Computed values

We ran DFT (r2SCAN) on a neutral copper interstitial defect (Cu_{i}) in ScInN2 (P1) (24-atom cell) and found that its largest displacement magnitude among host-lattice atoms is 0.207 Å. When a (100) film of Mn3Ga2Al2 (about 8 Å thick (on the ordered crystal's own axes)) is calculated with DFT-PBEsol, the lattice constant a is 3.658 Å, the unit cell dimension b is 6.200 Å, the avg. NN distance rNN is 2.515 Å and the thickness between the outermost atoms is 6.974 Å.